Calculations on substitutional silicon on the arsenic site next to substitutional silicon on the arsenic site in GaAs (gallium arsenide) (charge -1, spin 1/2, about C2v symmetry, nucleus: As with 4 Ga at 2.44 to 2.48 Å, 4.01 Å from the atom with the most spin, mean of 4 alike) with HSE06 hybrid DFT (remark: probably depends on the cell's size; the isotropic part lacks core polarization; in a test radical the isotropic part was over 25% off the all-electron value) yield a principal HFCC A(⁷⁵As), smallest in magnitude of -2.83 MHz, an intermediate-magnitude principal value of the ⁷⁵As hyperfine tensor of -3.02 MHz and a largest-magnitude principal value of the ⁷⁵As hyperfine tensor of 16.4 MHz.